{"compound": "BeCu", "space_group": "Pm-3m", "system": "(112)[-1-11] shear loading, all other σ_ij = 0", "method": "r2SCAN meta-GGA", "shear modulus G at small strain [GPa]": 53}